Calculated properties

Mn2NiPtS4O16 (space group C2/m) / HSEsol / largest spin moment on one atom: 4.542 μB
vanadium molybdenum oxide VMoO₅ (space group Cm, monoclinic), (010) surface, 3.7 Å thin film / PBEsol / largest spin moment on one atom: 0.603 μB
Ruddlesden-Popper Ba₂SnO₄ (space group I4/mmm, tetragonal), Na dopant on a Sn site (Na_Sn), 1-in-5 replacement / HSE06 (remark: doubtful: differences from other cells or methods may come from unequal k-meshes, smearings or other settings) / largest spin moment on one atom: 0.861 μB
TiCo2Se3 (space group P21/m), sheet, 1 layer / HSE06 / largest spin moment on one atom: 2.131 μB